DFT results

According to DFT-PBEsol, a (112̄0)-oriented PdAuSn₂ surface [#164] (8.5 Å thin film) (remark: doubtful: it includes the strain energy of another functional's geometry) has a surface formation energy of 0.99 J m⁻².
According to DFT-PBEsol, a (112̄0)-oriented InGaPSb surface [#160] (8.5 Å thin film) has a surface formation energy of 0.58 J m⁻².
At the DFT-r2SCAN level, a (100)-oriented La₃Sc surface [#44] (5.4 Å thin film) (remark: doubtful: it includes the strain energy of another functional's geometry) shows a surface formation energy of 0.82 J m⁻².
According to DFT-PBEsol, a (0001)-oriented alpha-quartz silica surface (7.3 Å thin film) has a surface formation energy of 2.39 J m⁻². In experiments on SiO2 (quartz, P3121), the mean surface energy is 0.78 J/m² (powder).
At the MACE-MPA-0 (machine-learned potential) level, a (112̄0)-oriented hexagonal PtSn surface (8.2 Å thin film) shows a surface formation energy of 0.91 J m⁻².
According to DFT-PBEsol, a (112̄0)-oriented CoNiGeSi₃ surface [#160] (7.6 Å thin film) has a surface formation energy of 1.55 J m⁻².
At the PET-MAD-S 1.6 (machine-learned potential) level, a (100)-oriented TaNbN₂ surface [#44] (7.3 Å thin film) shows a surface formation energy of 3.39 J m⁻².
According to DFT-PBEsol, a (112̄0)-oriented Be₂Co₄GaGe surface [#166] (9.6 Å thin film) has a surface formation energy of 2.40 J m⁻².
According to PET-MAD-S 1.6 (machine-learned potential), a (001)-oriented tetragonal barium peroxide surface (6.9 Å thin film) has a surface formation energy of 0.34 J m⁻².
At the SevenNet-l3i5 (machine-learned potential) level, a (010)-oriented Sc₄InN₅ surface [#71] (4.5 Å thin film) shows a surface formation energy of 0.91 J m⁻².
At the PET-OMAD-S (machine-learned potential) level, a (100)-oriented RuRh surface [#5] (12.6 Å thin film) shows a surface formation energy of 3.00 J m⁻².
According to PBE+D3(BJ), a (112̄0)-oriented AlB2-type magnesium diboride surface (7.7 Å thin film) (remark: doubtful: it includes the strain energy of another functional's geometry) has a surface formation energy of 2.98 J m⁻².
According to SevenNet-l3i5 (machine-learned potential), the (10-10) surface of Ti3CN2 [P-3m1] (5.2 Å film) has a surface formation energy of 2.78 J m⁻².
At the DFT-r2SCAN level, a (112̄0)-oriented wurtzite indium phosphide surface [#186] (6.3 Å thin film) shows a surface formation energy of 0.70 J m⁻². As measured, InP (F-43m) has a surface energy of 0.86 J/m² ((110) face, fracture surface energy).
According to DFT-PBE, a (112̄0)-oriented WSiC₂ surface [#186] (4.6 Å thin film) (remark: doubtful: it includes the strain energy of another functional's geometry) has a surface formation energy of 2.03 J m⁻².
According to PET-MAD-S 1.6 (machine-learned potential), a (001)-oriented Zn₂Al₃ surface [#71] (14.1 Å thin film) has a surface formation energy of 1.07 J m⁻².
At the DFT (LDA) level, the (001) surface of CaBi2 [Cmcm] (4.5 Å film) (remark: doubtful: it includes the strain energy of another functional's geometry) shows a surface formation energy of 0.62 J m⁻².
According to PET-OMat-S (machine-learned potential), a (110)-oriented MnCo surface [#221] (9.9 Å thin film) has a surface formation energy of 2.39 J m⁻².
At the rev-vdW-DF2 level, the (10-10) surface of TaMoN2 [P-3m1] (5.0 Å film) (remark: doubtful: it includes the strain energy of another functional's geometry) shows a surface formation energy of 2.31 J m⁻².
At the SCAN level, a (112̄0)-oriented Sc₃AlN₄ surface [#166] (6.2 Å thin film) (remark: doubtful: it includes the strain energy of another functional's geometry) shows a surface formation energy of 2.69 J m⁻².
At the DFT-PBE level, a (101̄0)-oriented Mg₃SeTe₂ surface [#186] (11.7 Å thin film) shows a surface formation energy of 0.29 J m⁻².
At the DFT (LDA) level, a (100)-oriented orthorhombic platinum silicide surface (11.2 Å thin film) (remark: doubtful: it includes the strain energy of another functional's geometry) shows a surface formation energy of 1.86 J m⁻².
According to vdW-DF-C09, the (11-20) surface of MgZn3O4 [P3m1] (8.1 Å film) (remark: doubtful: it includes the strain energy of another functional's geometry) has a surface formation energy of 1.50 J m⁻².
At the DFT-PBE level, the (100) surface of WMoSi4 [C2/m] (11.8 Å film) shows a surface formation energy of 2.42 J m⁻².